Simulation summary

Calculations on an O atom (neighbours Ga at 1.89 Å (which has 4 O), Ga at 1.90 Å (4 O), Ga at 1.97 Å (4 O); 3.83 Å from the defect) at an O vacancy (charge +2; the missing O was bonded to 2 In and 1 Ga; nearest metals In at 2.5 Å, Ga at 3.0 Å, In at 3.0 Å, Zn at 3.1 Å and In at 3.3 Å) in low-density a-InGaZnO₄ (ρ = 5.53 g/cm³) (smeared by 1 eV, energy axis anchored to the peak position measured for ZnO) with r²SCAN with half a core hole (remark: not checked against measurements; a learned potential made the glass) yield a peak cross-section of the O K-edge absorption (1st of 2 peaks) of 1.47 Mb and a peak cross-section of the O K-edge absorption (2nd of 2 peaks) of 0.82 Mb.

With LAK with a full core hole on r²SCAN geometries, we obtain for an O atom (neighbours In at 2.07 Å (which has 5 O), In at 2.09 Å (5 O), Zn at 2.27 Å (5 O)) in amorphous oxide of In and Zn in the atomic ratio 1:1 (non-defective cell, melt-quench realization 3, spectrum broadened by 1 eV, photon energies calibrated using the experimental ZnO peak) (remark: not checked against measurements; a learned potential made the glass) a peak cross-section of the O K-edge absorption (1st of 4 peaks) of 0.81 Mb, a peak cross-section of the O K-edge absorption (2nd of 4 peaks) of 0.72 Mb, a peak cross-section of the O K-edge absorption (3rd of 4 peaks) of 0.55 Mb and a peak cross-section of the O K-edge absorption (4th of 4 peaks) of 0.46 Mb.

Calculations on an O atom (neighbours Ga at 1.85 Å (which has 4 O), Ga at 1.87 Å (4 O), Zn at 2.09 Å (3 O); 3.16 Å from the defect) at an O vacancy (charge 0; the missing O was bonded to 1 In, 1 Ga and 2 Zn; nearest metals Zn at 1.6 Å, Ga at 1.8 Å, Zn at 1.8 Å, In at 2.9 Å and Zn at 3.4 Å) in amorphous In-Ga-Zn oxide (In:Ga:Zn = 2:1:2) (1 eV broadening, energy scale calibrated to ZnO's measured peak) with LAK with a full core hole on r²SCAN geometries (remark: not checked against measurements; a learned potential made the glass) yield a peak cross-section of the O K-edge absorption (1st of 4 peaks) of 0.96 Mb, a peak cross-section of the O K-edge absorption (2nd of 4 peaks) of 1.05 Mb, a peak cross-section of the O K-edge absorption (3rd of 4 peaks) of 0.94 Mb and a peak cross-section of the O K-edge absorption (4th of 4 peaks) of 0.39 Mb.

Calculations on an O atom (neighbours Ga at 1.85 Å (which has 4 O), Ga at 1.89 Å (5 O), Ga at 2.04 Å (5 O); 2.37 Å from the defect) at an O vacancy (charge +2; the missing O was bonded to 3 Ga; nearest metals Ga at 2.1 Å, Ga at 2.1 Å, Ga at 2.3 Å, Ga at 2.7 Å and Ga at 3.1 Å) in amorphous Ga2O3 (1 eV broadening, energy scale calibrated to ZnO's measured peak) with LAK with a full core hole on r²SCAN geometries (remark: not checked against measurements; a learned potential made the glass) yield a peak cross-section of the O K-edge absorption (1st of 2 peaks) of 1.28 Mb and a peak cross-section of the O K-edge absorption (2nd of 2 peaks) of 0.75 Mb.